Simulation summary

Task: estimate the HSE06-D3(BJ) result for the band of the symmetric Si-O stretch of OH bonded to Si (mixed with the Si-O stretch of OH bonded to Si; one mode per cell) on a-SiO2 with 4.1 surface OH sites per nm² (computational cell 1.5 nm² in area) (remark: not checked against measurements; one small patch, and a learned potential made the glass).
Answer: infrared intensity I_⊥ (per cell, field perpendicular to the surface plane) 27 km/mol